{"formula": "NdPt3B", "sg": "No. 99", "xc": "DFT-HSE06", "intrinsic S at T = 300 K (DOS scattering model) [uV/K]": 3, "intrinsic S at T = 600 K (DOS scattering model) [uV/K]": 4, "intrinsic S at T = 900 K (DOS scattering model) [uV/K]": 7}
{"formula": "Sr4(CN2)N2", "sg": "No. 62", "xc": "r2SCAN + spin-orbit coupling", "remark": "The undoped crystal's own electrons and holes change the coefficient by 10 μV/K or more up to 10¹⁸ per cm³ at 900 K, and the second set's often at heavier doping and lower temperature too. Those values hang on the gap, and on giving electrons and holes the same relaxation time. r2SCAN usually makes a gap too narrow. HSE06 gives these bands a gap of 2.14 eV; The holes are so heavy that they may hop rather than move in bands, which the calculation assumes", "intrinsic S at T = 900 K (DOS scattering model) [uV/K]": -817}
{"formula": "Rb2TeI6", "sg": "Fm-3m", "xc": "r2SCAN + spin-orbit coupling", "remark": "The undoped crystal's own electrons and holes change the coefficient by 10 μV/K or more up to 10¹⁸ per cm³ at 900 K, and the second set's often at heavier doping and lower temperature too. Those values hang on the gap, and on giving electrons and holes the same relaxation time. r2SCAN usually makes a gap too narrow. HSE06 gives these bands a gap of 1.51 eV", "intrinsic S at T = 600 K (DOS scattering model) [uV/K]": -999, "intrinsic S at T = 900 K (DOS scattering model) [uV/K]": -675}
{"formula": "ZnIn2SnSb4", "sg": "No. 121", "xc": "HSE06 + spin-orbit coupling", "intrinsic S at T = 300 K (DOS scattering model) [uV/K]": -331, "intrinsic S at T = 600 K (DOS scattering model) [uV/K]": -157, "intrinsic S at T = 900 K (DOS scattering model) [uV/K]": -114}
{"formula": "CuGaOS", "sg": "P21/c", "xc": "r2SCAN + spin-orbit coupling", "remark": "The undoped crystal's own electrons and holes change the coefficient by 10 μV/K or more up to 10¹⁹ per cm³ at 600 K and up to 10²⁰ at 900 K, and the second set's often at heavier doping and lower temperature too. Those values, of which some even have their sign reversed, hang on the gap, and on giving electrons and holes the same relaxation time. r2SCAN usually makes a gap too narrow. HSE06 gives these bands a gap of 1.33 eV", "intrinsic S at T = 300 K (DOS scattering model) [uV/K]": -664, "intrinsic S at T = 600 K (DOS scattering model) [uV/K]": -309, "intrinsic S at T = 900 K (DOS scattering model) [uV/K]": -202}
{"formula": "BaIn2P2", "sg": "No. 11", "xc": "HSE06 + spin-orbit coupling", "intrinsic S at T = 600 K (DOS scattering model) [uV/K]": -587, "intrinsic S at T = 900 K (DOS scattering model) [uV/K]": -398}
{"formula": "AgCdAlTe3", "sg": "No. 8", "xc": "HSE06 + spin-orbit coupling", "intrinsic S at T = 600 K (DOS scattering model) [uV/K]": -995, "intrinsic S at T = 900 K (DOS scattering model) [uV/K]": -660}
{"formula": "SrB2C2", "sg": "No. 140", "xc": "r2SCAN + spin-orbit coupling", "remark": "The undoped crystal's own electrons and holes change the coefficient by 10 μV/K or more up to 10¹⁸ per cm³ at 600 K and up to 10¹⁹ at 900 K, and the second set's often at heavier doping and lower temperature too. Those values hang on the gap, and on giving electrons and holes the same relaxation time. r2SCAN usually makes a gap too narrow. HSE06 gives these bands a gap of 0.85 eV", "intrinsic S at T = 300 K (DOS scattering model) [uV/K]": -63, "intrinsic S at T = 600 K (DOS scattering model) [uV/K]": -184, "intrinsic S at T = 900 K (DOS scattering model) [uV/K]": -215}
{"formula": "La2SnS5", "sg": "Pbam", "xc": "HSE06 + spin-orbit coupling", "intrinsic S at T = 300 K (DOS scattering model) [uV/K]": -969, "intrinsic S at T = 600 K (DOS scattering model) [uV/K]": -499, "intrinsic S at T = 900 K (DOS scattering model) [uV/K]": -339}
{"formula": "AgGeSbO5", "sg": "No. 15", "xc": "r2SCAN + spin-orbit coupling", "remark": "The undoped crystal's own electrons and holes change the coefficient by 10 μV/K or more up to 10¹⁸ per cm³ at 600 K and up to 10²⁰ at 900 K, and the second set's often at heavier doping and lower temperature too. Those values, of which some even have their sign reversed, hang on the gap, and on giving electrons and holes the same relaxation time. r2SCAN usually makes a gap too narrow. HSE06 gives these bands a gap of 2.05 eV; The holes are so heavy that they may hop rather than move in bands, which the calculation assumes", "intrinsic S at T = 600 K (DOS scattering model) [uV/K]": -644, "intrinsic S at T = 900 K (DOS scattering model) [uV/K]": -411}
{"formula": "Ca3AsN", "sg": "Pm-3m", "xc": "HSE06 + spin-orbit coupling", "intrinsic S at T = 900 K (DOS scattering model) [uV/K]": 0}
{"formula": "Ba5Sb4", "sg": "No. 64", "xc": "r2SCAN + spin-orbit coupling", "remark": "The undoped crystal's own electrons and holes change the coefficient by 10 μV/K or more up to 10¹⁹ per cm³ at 600 K and up to 10²⁰ at 900 K, and the second set's often at heavier doping and lower temperature too. Those values hang on the gap, and on giving electrons and holes the same relaxation time. r2SCAN usually makes a gap too narrow. HSE06 gives these bands a gap of 0.69 eV", "intrinsic S at T = 300 K (DOS scattering model) [uV/K]": 726, "intrinsic S at T = 600 K (DOS scattering model) [uV/K]": 352, "intrinsic S at T = 900 K (DOS scattering model) [uV/K]": 207}